compound  symmetry  method  remark  result
ZnCdTe2  P-4m2, #115  PET-OMat-S (machine-learned potential)  -  elastic constant C44 23.67 GPa; Poisson's ratio (Hill average) 0.306; longitudinal speed of sound in a polycrystal 3.334 km/s; transverse speed of sound in a polycrystal 1.762 km/s; elastic Debye temperature 183.1 K
GaIr2Sb  P-6m2, #187  r2SCAN meta-GGA  doubtful: it includes the strain energy of another functional's geometry  formation energy -0.29 eV per atom